* YCu2O4 (space group C2/c), Cl_{O}, 1 of 16 replaced: DFT (r2SCAN) DOS near EF (about ±0.4 eV) 0.189 states/eV per atom, spin polarisation of the electronic states near the Fermi level 85.48 %, net μ_spin per cell 5 μB, highest spin magnetic moment among all atomic sites 0.564 μB
* Ni3In (space group Pm-3m): TASK DOS near EF (about ±0.4 eV) 0.786 states/eV per atom, spin polarisation of the electronic states near the Fermi level -57.67 %, highest spin magnetic moment among all atomic sites 0.318 μB
* AgCu4 (space group P4/nmm): DFT-PBEsol DOS near EF (about ±0.4 eV) 0.302 states/eV per atom
* HfTa2AlC2 (space group P63/mmc), Ge substituting for C, 1 in 16: hybrid DFT (HSE06) DOS near EF (about ±0.4 eV) 0.234 states/eV per atom
* HfTiPd4 (space group Cmmm): BEEF-vdW DOS near EF (about ±0.4 eV) 0.640 states/eV per atom, highest phonon frequency at q = 0 for the cell used in the calculation 206.4 1/cm, E_mix (ref. TiPd2 and HfPd2, both I4/mmm) 9.797 meV atom⁻¹
* Ca5Y3S8 (space group R-3m), neutral N_{i}, 32-atom supercell: DFT (r2SCAN) DOS near EF (about ±0.4 eV) 0.182 states/eV per atom
* SrCaNi4Sn2 (space group P-6m2): DFT (r2SCAN) DOS near EF (about ±0.4 eV) 0.623 states/eV per atom
* MoAl5 (space group C2/c), Re_{Mo}, 1 of 6 replaced: hybrid DFT (HSE06) DOS near EF (about ±0.4 eV) 0.242 states/eV per atom
* Ti2Pd3 (space group C2/m): r²SCAN+D3(BJ)-ATM DOS near EF (about ±0.4 eV) 0.789 states/eV per atom
* MgAu14Al (space group P4/mmm), Pt_{Au} (site 4 of 5), 1 of 28 replaced: hybrid DFT (HSE06) DOS near EF (about ±0.4 eV) 0.275 states/eV per atom
* A15 Mo3Ge: optB88-vdW DOS near EF (about ±0.4 eV) 0.517 states/eV per atom
* ScV4Al8 (space group I4/mmm), Ga_{Al} (10-fold site), 1 of 16 replaced: r²SCAN+SOC DOS near EF (about ±0.4 eV) 0.598 states/eV per atom